First-principles data

Mo(110) surface with a 1/2 ML (2×1) oxygen overlayer in threefold sites, surface Mo atom (bonded to 2 O and 10 Mo, and to Cl of the adsorbate; 1.0 Å below the adsorbate-free surface's top heavy atom) beside reacted AlCl3 (split into AlCl2 (on O) and Cl (on Mo)), surface concentration Γ = 0.89 nm⁻²
functional: r²SCAN+rVV10
remark: other products may be lower
shortest bond length Mo-O: 2.04 Å
longest bond length Mo-O: 2.20 Å
shortest bond length Mo-Mo: 2.69 Å
longest bond length Mo-Mo: 3.19 Å
bond length Mo-Cl (to the adsorbate): 2.54 Å